Computed values

r2SCAN predicts that Cs2PdAuO4 (No. 38) (remark: the magnetic order is undecided) has a net magnetization of 0.12 μ_B/atom.

r2SCAN predicts that RhVO4 (No. 65) has a max. atomic moment of 0.39 Bohr magnetons, a spontaneous magnetization of 0.04 T, a Fermi-level spin polarization magnitude of 55 % and an energy of the lowest non-ferromagnetic order relative to the ferromagnetic state of 6 meV per magnetic atom.